compound, system, method, remark, quadrupole coupling C_Q of ¹⁷O [MHz]
low-density a-InGaZnO4 (ρ = 5.53 g/cm³), "O atom (bonded to 1 In and 3 Zn; 3.32 Å from the defect) at an O vacancy holding one H (charge -1; as H on metal; the missing O was bonded to 2 In and 1 Zn; nearest metals In at 2.0 Å, In at 2.1 Å, Zn at 2.7 Å, Zn at 3.5 Å and In at 3.6 Å)", LAK on r²SCAN geometries, "such values missed their lab check; a learned potential made the glass; it may ionize in a larger cell; metals trap two of the electrons, and in HSE06 such forms are almost never as stable as charge +1", 1.91